Computed values

Calculations on Al₈Ni₃Rh [Pm3̄m] with r2SCAN yield a mean atomic volume of 15.3 Å^3/atom.
Calculations on HfIn₃Pd₄ [I4/mmm] with r2SCAN yield a ΔHf of -0.66 eV/atom.
With r2SCAN+D4, we obtain for LaLu₃O₆ [Cm] a Lu₂O₃–La₂O₃ mixing energy (P3̄m1 endmembers as reference) of 22.88 meV per atom.
With LDA, we obtain for Ba3Hf2MoO9 [P-3m1] a N(E) within ~0.4 eV of EF of 0.310 states/eV per atom, a spin polarization ratio near the Fermi energy of 20.92 % and a maximum local spin moment of 0.910 Bohr magnetons.
Calculations on the (001) facet of Te₂Zr [C2/m] (14.5 Å thin film) with PBEsol yield a mean nearest-neighbour distance of 2.885 Å, a z_max − z_min of the slab's atomic positions of 13.10 Å and a separation of the closest pair of atoms of 2.854 Å.
Calculations on Se substituting for Po in SrPo [Fm-3m] (1 in 16) with HSE06 yield a calculated largest Eg near the Fermi energy of 2.261 eV and a calculated electronic gap between occupied and empty levels of 2.261 eV.
Calculations on the (0001) facet of Bi₂Sr₃ [R3̄c] (10.8 Å thin film) with HSE06 yield an electron affinity of 1.80 eV.
With r2SCAN+D3(BJ)-ATM, we obtain for the (110) facet of Ag₄Pd₅Zn [P4/mmm] (6.0 Å thin film) a workfunction of 4.79 eV.
Calculations on Pb substituting for Al in Ga3AlSb4 [C2221] (1 in 4) with WC (remark: doubtful: it includes the strain energy of another functional's geometry) yield a ΔE_sub of 1.29 eV.
With PBEsol, we obtain for the neutral P vacancy (V_P) (next to 4 Co and 2 Ni) in Co₃NiP₄ [Pm] (32 atoms per supercell) a N(E) within ~0.4 eV of EF of 0.475 states/eV per atom.
Calculations on a neutral H interstitial (Hᵢ) in PtSbSr [P6̄m2] (24 atoms per supercell) with r2SCAN yield a maximum host-atom displacement Δr_max of 0.432 Å.
Calculations on neutral antisite Ga on the P sublattice (Ga_P) in ordered GaP₀.₂₅As₀.₂₅Sb₀.₅ [Pmm2] (32 atoms per supercell) with HSE06 yield a calculated electronic gap between occupied and empty levels of 0.000 eV and a maximum local spin moment of 0.000 Bohr magnetons.
With r2SCAN+rVV10, we obtain for Nb on the Ta site (Nb_Ta) in PtS₆SnTa [P1] (site fraction 1/4) a lattice parameter along the a axis of 3.544 Å, a unit-cell parameter b of 5.804 Å and a lattice parameter c of 9.344 Å.
Calculations on the (110) surface of Ba2Nb2O7 [C2/m] (12.4 Å film) with PBEsol yield an electron affinity of 2.03 eV.
With r2SCAN+D3(BJ), we obtain for Bi3SbS2Se4 [Pm] a mass per unit volume of 6.788 g/cm^3, a mean nearest-neighbour distance of 2.808 Å, a lattice parameter along the a axis of 7.065 Å, a unit-cell parameter b of 4.063 Å, a lattice parameter c of 9.902 Å and a β (conventional cell) of 103.8 degrees.
With PBEsol, we obtain for the (11-20) surface of TiHf2NbC4 [R3m] (4.8 Å film) a workfunction of 3.84 eV.
Calculations on S substituting for O (3-fold site) in Mg2WO5 [Cmcm] (1 in 30) with r2SCAN+D3(BJ)-ATM yield a calculated largest Eg near the Fermi energy of 2.282 eV and a calculated electronic gap between occupied and empty levels of 2.282 eV.
With HISS, we obtain for the (112̄0) facet of C₄NbSi₂W [P3m1] (6.3 Å thin film) a N(E) within ~0.2 eV of EF of 0.136 states/eV per atom.
Calculations on the neutral Au vacancy (V_Au) in Au₂Pd₃Sr [P6/mmm] (36 atoms per supercell) with HSE06 yield a N(E) within ~0.4 eV of EF of 0.345 states/eV per atom.
With GAM, we obtain for Au on the Pd site (Au_Pd) (site 1 of 3) in Ag₄Pd₅Pt [P4/mmm] (site fraction 1/20) a N(E) within ~0.4 eV of EF of 0.761 states/eV per atom.
Calculations on As on the S site (As_S) in Cd₃O₂S [Cc] (site fraction 1/6) with HSE06 yield a calculated largest Eg near the Fermi energy of 0.695 eV, a calculated electronic gap between occupied and empty levels of 0.695 eV, a total spin magnetic moment of the cell of 1 Bohr magnetons and a maximum local spin moment of 0.404 Bohr magnetons.
With PBEsol, we obtain for ordered Hf₀.₅Zr₀.₅Nb₂MoB₄ [P2/m] a N(E) within ~0.4 eV of EF of 0.258 states/eV per atom and a ZrNb₂MoB₄–HfNb₂MoB₄ mixing energy (R3̄m endmembers as reference) of 0.180 meV per atom.
Calculations on GdAgSi [P-62m] with PBEsol yield a ΔHf of -0.65 eV/atom.
Calculations on the (100) facet of Al₅CoCu₄ [C2/m] (5.0 Å thin film) with r2SCAN yield a N(E) within ~0.2 eV of EF of 0.502 states/eV per atom.